r²SCAN run on hexagonal Ba2Au3Sn6 in P-62m, hexagonal, 197Au Mössbauer effect finished: quadrupole splitting (Au) = -0.49 mm/s, field gradient Vzz (Au) = -4.66 ×10²¹ V/m², field gradient's asymmetry (Au) = 0.11
DD-RSH-CAM run on kyanite (Al2SiO5) in P-1, Al on Si's site, site 2i at 0.31 0.29 0.67 (remark: further charges may be stable) finished: transition level above valence band (+1/0) = 1.99 eV, transition level below conduction band (+1/0) = 8.00 eV